DFT results

compound & system & theory & remark & log10(k_des/s⁻¹) at 200 °C & log10(k_des/s⁻¹) at 300 °C & log10(k_des/s⁻¹) at 400 °C \\
\hline
MoOCl3/Mo(321) adsorption system & - & detailed balance with unit sticking on RPBE//rev-vdW-DF2 & the same calculation in rev-vdW-DF2 missed its lab check on binding energies; some starts fell apart, so it may be short-lived & -26.4 & -18.5 & -13.0 \\
Al(acac)(CH3)2 adsorbed on Ni(111) & acac: acetylacetonate & detailed balance with unit sticking on optB88-vdW//rev-vdW-DF2 & the same calculation in rev-vdW-DF2 missed its lab check on binding energies; some starts fell apart, so it may be short-lived & 5.6 & 8.2 & 9.9 \\
Ir(hfac)(CO)2 adsorbed on Ir(111) & hfac: hexafluoroacetylacetonate & detailed balance with unit sticking on rev-vdW-DF2 & this method missed its lab check on binding energies & -10.7 & -5.4 & -1.8 \\
CH3CCH adsorbed on Al-terminated theta-CuAl2(001) & - & detailed balance with unit sticking on r2SCAN+rVV10//rev-vdW-DF2 & the same calculation in rev-vdW-DF2 missed its lab check on binding energies & -8.5 & -4.0 & -1.0 \\
Si-terminated hexagonal MoSi2(10-11) with adsorbed SiF3N(CH3)2 & - & detailed balance with unit sticking on optB88-vdW//rev-vdW-DF2 & the same calculation in rev-vdW-DF2 missed its lab check on binding energies & 10.8 & 11.8 & 12.5 \\
CH3C(CH2)CH3 on Si-terminated tetragonal WSi2(112) & - & detailed balance with unit sticking on rev-vdW-DF2 & this method missed its lab check on binding energies & 5.3 & 7.4 & 9.0 \\
SiCl3N(CH3)2 on Ni-terminated δ-Ni2Si(100), axes b < a < c & - & detailed balance with unit sticking on r2SCAN+rVV10//rev-vdW-DF2 & the same calculation in rev-vdW-DF2 missed its lab check on binding energies & 1.5 & 4.4 & 6.5 \\
Co(iPr-dad)2 adsorbed on Si-terminated CoSi2(111) & iPr-dad: 1,4-diisopropyl-1,4-diazabutadiene & detailed balance with unit sticking on optB88-vdW//rev-vdW-DF2 & the same calculation in rev-vdW-DF2 missed its lab check on binding energies & 3.2 & 6.2 & 8.2 \\
Al(hfac)(CH3)2 adsorbed on Ru(0001) & hfac: hexafluoroacetylacetonate & detailed balance with unit sticking on rev-vdW-DF2 & this method missed its lab check on binding energies; some starts fell apart, so it may be short-lived & -8.3 & -3.2 & 0.4 \\
cyclo[CH(SiH3)CHCHCHCH] adsorbed on Si-terminated C49-TiSi2(021) (axes a < c < b) & - & detailed balance with unit sticking on rev-vdW-DF2 & this method missed its lab check on binding energies & 2.1 & 5.3 & 7.6 \\
CH3NCCH2 adsorbed on Si-terminated MnP-type RhSi(011) (axes b < a < c) & - & detailed balance with unit sticking on rev-vdW-DF2 & this method missed its lab check on binding energies & -4.3 & -0.3 & 2.5 \\
CH3CCH adsorbed on Al/Sc-terminated Al3Sc(111) & - & detailed balance with unit sticking on optB88-vdW//rev-vdW-DF2 & the same calculation in rev-vdW-DF2 missed its lab check on binding energies & -6.1 & -2.1 & 0.7 \\
atomic F surface species on the Al-terminated (110) face of Al3Ta & - & detailed balance with unit sticking on RPBE//rev-vdW-DF2 & the same calculation in rev-vdW-DF2 missed its lab check on binding energies & -39.5 & -30.0 & -23.4 \\
CH3CCH/IrAl(110) with mixed Al/Ir termination & - & detailed balance with unit sticking on RPBE//rev-vdW-DF2 & the same calculation in rev-vdW-DF2 missed its lab check on binding energies & -0.9 & 2.3 & 4.5 \\
SiCl4 adsorbed on Rh(211) & - & detailed balance with unit sticking on r2SCAN+rVV10//rev-vdW-DF2 & the same calculation in rev-vdW-DF2 missed its lab check on binding energies; the slab's lower magnetic state isn't used & 4.9 & 6.8 & 8.0 \\
atomic F adsorbed on Ni/Si-terminated NiSi(111) & - & detailed balance with unit sticking on rev-vdW-DF2 & this method missed its lab check on binding energies & -45.0 & -34.6 & -27.3 \\